formula & symmetry & system & method & remark & result \\
\hline
SrPdIn & P31m & neutral Pd-on-Sr antisite, 27-atom cell & GGA-PBEsol & - & mean outward relaxation of the nearest neighbours around the defect -0.172 Å; maximum change in position of a host atom 1.079 Å \\
HfZr$_{3}$NbN$_{5}$(1 1 0) slab & I4mm & 4.5 Å thick layer & r²SCAN & - & specific surface energy 1.55 J/m² \\
stannite Cu$_{2}$HgSnSe$_{4}$ & I$\bar{4}$2m & Pd$_{\mathrm{Cu}}$, 1/8 substitution & PET-OMat-S (machine-learned potential) & - & substitution energy 0.52 eV \\
WAu(1 1 0) slab & Pm$\bar{3}$m & 4.5 Å thick layer & EAM (force field) & - & specific surface energy 0.96 J/m² \\
Ba$_{2}$CuO$_{3}$ & Immm & S$_{\mathrm{O}}$ (next to 2 Cu), 1/15 substitution & vdW-DF3-opt1 & - & DOS within ~0.4 eV of E$_{F}$ 0.131 states/eV per atom \\
La2Rh3ZnP4 & P-4m2 & Mg substituting for Zn, 1 in 4 & HSE06 & - & substitution energy -0.51 eV \\
CsLiSeO4 & F-43m & - & r²SCAN & - & electron effective mass m* 0.63 m₀ \\
Ag$_{2}$PO$_{4}$(0 0 1) slab & Fddd & 14.8 Å thick layer & SOGGA & - & DOS within ~0.2 eV of E$_{F}$ 0.485 states/eV per atom \\
Ag$_{2}$CdSiS$_{4}$ & Pmn2$_{1}$ & Pt$_{\mathrm{Cd}}$, 1/4 substitution & r²SCAN+rVV10 & doubtful: it includes the strain energy of another functional's geometry & substitution energy 2.62 eV \\
HfZrTiS6 & P3m1 & Se substituting for S (site 6 of 6), 1 in 24 & r²SCAN0 & - & calculated max. energy gap near E$_{F}$ 2.078 eV; calculated E$_{LUMO}$ − E$_{HOMO}$ 2.078 eV \\
La$_{3}$Mn$_{2}$N$_{5}$(1 0 0) slab & Immm & 5.4 Å thick layer & HISS & not the ground state & largest local spin magnetic moment μ$_{spin}$ 3.287 μ_B \\
RhCo & I4$_{1}$/amd & - & EV93 & - & magnetic moment per atom 1.31 Bohr magnetons per atom \\
potassium tantalum oxide (KTaO$_{3}$) & R$\bar{3}$ & (11$\bar{2}$0) slab, 5.4 Å thick layer & r²SCAN+rVV10 & - & specific surface energy 0.70 J/m² \\
TlNbOBr$_{4}$ & C2 & - & r²SCAN & - & electron effective mass m* 0.95 m₀ \\
ScRuGa$_{5}$ & P4/mmm & V$_{\mathrm{Sc}}^{0}$, 28 atoms/cell & GGA-PBEsol & - & DOS within ~0.4 eV of E$_{F}$ 0.403 states/eV per atom \\
AlB$_{2}$P$_{2}$As & - & slab cut parallel to the (100) plane, ~9 Å thick, indexed on the ordered crystal's axes & LDA & - & calculated band gap E$_{g}$ 0.00 eV \\
Zr2PtSi2Ge & - & (100) film, about 8 Å thick (on the ordered crystal's own axes), with Ti for the outermost Ge & HSE12 & - & largest local spin magnetic moment μ$_{spin}$ 1.322 μ_B \\
In2GaPSb2 & I-4m2 & (100) surface, 8.7 Å film & LDA & - & ionisation energy 4.66 eV \\
ordered Mg$_{0.5}$Hg$_{0.5}$Se(1 1 0) slab & I$\bar{4}$2d & 10.6 Å thick layer & LDA & doubtful: it includes the strain energy of another functional's geometry & specific surface energy 0.42 J/m² \\
Po$_{3}$Bi$_{2}$ & R$\bar{3}$m & two-dimensional (2D) nanosheet, 3-layer stack & PBEsol+D3 & doubtful: the gap is so narrow that the bands may be crossed or inverted & calculated smallest valence-to-conduction band gap at the same k-point 0.218 eV \\
LaRhAsF(1 0 1) slab & P4/nmm & 10.9 Å thick layer & HSE06 & doubtful: the average over energy may be far from the value at the Fermi level itself, and can even change the other way & DOS within ~0.2 eV of E$_{F}$ 0.195 states/eV per atom \\
TiSn$_{3}$S$_{8}$ & P3m1 & N$_{\mathrm{S}}$ (site 6 of 8), 1/24 substitution & DD-r²SCANH & - & calculated max. energy gap near E$_{F}$ 1.534 eV; calculated E$_{LUMO}$ − E$_{HOMO}$ 1.534 eV; total spin moment per cell 1 μ_B; largest local spin magnetic moment μ$_{spin}$ 0.613 μ_B \\
MgZn3S2Te2 & Pm & Se substituting for S (next to 1 Mg and 3 Zn), 1 in 8 & GGA-PBEsol & - & substitution energy 0.25 eV \\
HfCoPtIn & R3m & - & GGA-PBEsol & - & DOS within ~0.4 eV of E$_{F}$ 0.529 states/eV per atom; largest local spin magnetic moment μ$_{spin}$ 1.211 μ_B \\
Ba$_{2}$PoMnO$_{6}$(1 1 0) slab & Fm$\bar{3}$m & 8.7 Å thick layer & HSE06 & not the ground state & largest local spin magnetic moment μ$_{spin}$ 3.558 μ_B \\
Co$_{2}$Ni$_{8}$Zn & C2/m & - & PBEsol+DMFT & - & largest long-lived d-shell local moment in the paramagnetic state 1.158 μ_B; largest instantaneous d-shell magnetic moment 1.710 μ_B; mass enhancement factor 2.459 \\
Ca$_{4}$Mg & P$\bar{4}$2$_{1}$c & - & SevenNet-l3i5 (machine-learned potential) & - & min. optical phonon freq. at Γ (imag. as negative) 70.83 1/cm \\
ScZrNi$_{2}$(1 1 0) slab & Fm$\bar{3}$m & 6.7 Å thick layer & optB86b-vdW & - & work function 3.70 eV \\
Cd$_{3}$ZnSTe$_{3}$ & Amm2 & - & HSE06 & - & calculated max. energy gap near E$_{F}$ 0.835 eV; calculated E$_{LUMO}$ − E$_{HOMO}$ 0.835 eV \\
BaSeS & Cmcm & - & HLE17 & - & electron effective mass m* 0.99 m₀ \\
Sb$_{6}$SeTe$_{8}$ & C2/m & two-dimensional (2D) nanosheet, 2-layer stack & r²SCAN+D3(BJ) & - & electron effective mass m* 0.11 m₀ \\
CoRhAs$_{2}$(0 1 0) slab & P2$_{1}$/m & 3.5 Å thick layer & WC & - & calculated band gap E$_{g}$ 0.00 eV \\